Simulation summary

Crystal, Symmetry, Functional, Result, observed
Sr2SeH2, I4/mmm, GGA-PBEsol, c33 76.12 GPa; c44 18.12 GPa; νH 0.268; aggregate compressional wave velocity VP 4.190 km s⁻¹; polycrystalline transverse sound velocity 2.358 km s⁻¹; elastic Debye temperature θD 289.8 K, -
BaSrInAsO6, F-43m, QSGW, calculated electronic band gap 3.20 eV, -
NaGeNO, Pmmn, r²SCAN, ρ_calc 5.117 g/cc; mean nearest-neighbour distance 2.013 Å; a-axis lattice constant 2.896 Å; unit-cell parameter b 4.309 Å; lattice constant c 6.533 Å; average distance from the Na site to its 6 nearest neighbors 2.355 Å, -
HfN (hafnium(III) nitride), P6_3/mmc, PET-OMAD-S (machine-learned potential), formation energy per atom -1.91 eV per atom, "HfN (B1, Fm-3m): formation enthalpy = -88.2 kcal/mol (298 K)"